{"compound": "NiScSi", "space_group": "Pnma", "system": "rich: Si", "method": "DFT-r2SCAN", "surface energy of the easiest face's energetically favored termination at the upper limit of the Si chemical potential [J m-2]": 1.50}